Cr3N2 (space group #167), (0001) face, 9.4 Å slab by PBEsol → surface energy 2.4 J/m2
Ni3Ga2Al (space group #123), (1 1 0) face, 8.1 Å slab by r2SCAN → surface energy 1.4 J/m2
Zr4CuGa (space group #124), (1 0 1) face, 6.1 Å slab by HSEsol (remark: doubtful: it includes the strain energy of another functional's geometry) → surface energy 1.9 J/m2
La3B2N4 (space group #71), (1 0 0) face, 5.4 Å slab by r2SCAN (remark: doubtful: the cells may differ in a second way, such as a distortion that only some of them made, so their differences needn't come from the stated change) → surface energy 1.4 J/m2
Rh2Si (space group #62), (0 0 1) face, 11.1 Å slab by PBEsol → surface energy 2.5 J/m2
rock-salt GaN (space group Fm-3m), (110) surface, 4.5 Å film by PET-OMAD-S (machine-learned potential) → surface energy 2.1 J/m2
Co3Ni (space group Pm-3m), (111) surface, 4.0 Å film by MEAM (force field) → surface energy 1.8 J/m2
InAl3N2As2 (space group P3m1), (11-20) surface, 5.5 Å film by PBEsol → surface energy 0.7 J/m2
AuAg2S2 (space group #139), (1 0 1) face, 10.8 Å slab by HSE06 (remark: doubtful: it includes the strain energy of another functional's geometry) → surface energy 0.3 J/m2
In3Ga2As4Sb (space group #8), (0 1 0) face, 6.4 Å slab by HSE06 → surface energy 0.6 J/m2
Rh3Pt7 (space group #12), (1 0 0) face, 6.9 Å slab by r2SCAN → surface energy 2.2 J/m2
Ti2Ru3Ga (space group #164), (10-10) face, 3.7 Å slab by MACE-MPA-0 (machine-learned potential) → surface energy 2.5 J/m2